Relaxed structures from a DFT study of the gas-phase protolysis Mo(OH)3Cl2 + H2O → Mo(OH)4Cl + HCl

They can include metastable forms and fragments. Learned potentials proposed many of the starting structures.

A free molecule (1 Cl, 4 H, 1 Mo and 4 O atoms, doublet), relaxed in ωB97X-D3(BJ):
10
pbc="F F F"
Mo -0.183 -0.079 -0.021
Cl 1.106 1.912 -0.506
O -1.215 1.003 1.066
H -1.074 1.958 0.983
O 1.356 -0.786 0.768
H 2.111 -0.178 0.731
O -1.117 -1.642 0.383
H -0.644 -2.352 0.844
O -0.312 -0.293 -1.853
H -0.028 0.458 -2.396

The reactants' complex (2 Cl, 5 H, 1 Mo and 4 O atoms, doublet), relaxed in ωB97X-D3(BJ):
12
pbc="F F F"
Mo 0.351 -0.384 0.025
Cl 1.37 1.805 0.323
Cl -0.707 -2.407 -0.236
O 0.43 0.108 -1.75
H 0.497 1.033 -2.023
O -0.207 -0.047 1.759
H -0.112 0.837 2.139
O 2.011 -1.165 0.286
H 2.72 -0.52 0.436
O -1.812 0.491 -0.321
H -2.197 0.028 -1.08
H -2.343 0.221 0.443
